Within GGA-PBEsol, BeCd2HgTe4 (space group Pmm2) is found to have a volume of 30.8 Å³ per atom.
Within LDA, α-SnO (+3% isotropic strain within the (001) plane) is found to have a lowest optical phonon at the zone centre (negative if imaginary) of 115.0 cm⁻¹.
Within PET-OMat-S (machine-learned potential), MnCoPd3Ni3 (space group P-4m2) is found to have a formation energy of -0.04 eV per atom.
CaZnO2 (space group R-3m) was studied in HSE06@PBE, where its calculated band gap equals 4.61 eV.